DFT results

We ran DFT (r2SCAN) on sphalerite-type CuF and found that its lattice parameter a is 4.779 angstrom.
When Pd2Si (P-62m) is calculated with vdW-DF2, the formation energy is -0.41 eV per atom. Measurements on it find a formation enthalpy of -240 kJ/mol (298 K).
When Sr2CaWO6 (P2_1/c) is calculated with PBE+U, the formation energy is -2.98 eV per atom.
We ran r²SCANh on cubic CsPbCl3 (Pm-3m) and found that its formation energy is -1.77 eV per atom.